Simulation summary

Compound	Symmetry	Case	Method	Remark	Result
Al7P6Sb	Cm	-	r2SCAN meta-GGA	-	calculated E_g (direct) 0.868 eV
B1 niobium carbide	-	-1.6% isotropic strain within the (110) plane	HSE06 hybrid DFT	-	N(E) within ~0.2 eV of E_F 0.286 states/eV per atom; mean carrier speed at the Fermi energy 10.24 10⁵ m/s
Pd6AuCr	P4/mmm	-	MACE-MPA-0 (machine-learned potential)	not the ground state; without LO-TO splitting	highest optical phonon frequency at Γ 192 cm^-1
OsSrF6	R-3	-	WC	-	net spin moment 0.25 μB per atom
Cu4PbCaO6	Pmm2	-	MACE-MPA-0 (machine-learned potential)	without LO-TO splitting	highest optical phonon frequency at Γ 554 cm^-1
PdAu5In2	Pmm2	-	r2SCAN-L	doubtful: it includes the strain energy of another functional's geometry	E_f -0.19 eV per atom
gold monosulfide	C2/m	-	r2SCAN+D3(BJ)	-	average volume per atom 21.6 Å³/atom
In5Sc3	Cmmm	-	DFT (PBEsol)	-	average volume per atom 21.9 Å³/atom
In4IrSc5	P4/mmm	+0.5% isotropic strain within the (001) plane	LAK	-	N(E) within ~0.2 eV of E_F 0.733 states/eV per atom
MnCd4S4Se	I-4	ferromagnetic	DFT (PBEsol)	-	net spin moment 0.50 μB per atom
Sn4Co	P4/nbm	+1% isotropic strain within the (001) plane	HSE06 hybrid DFT	-	average volume per atom 22.1 Å³/atom
Fe2TiHf3	Amm2	-	PET-OMat-S (machine-learned potential)	-	lowest zone-center optical phonon frequency (negative if imaginary) 104.5 cm^-1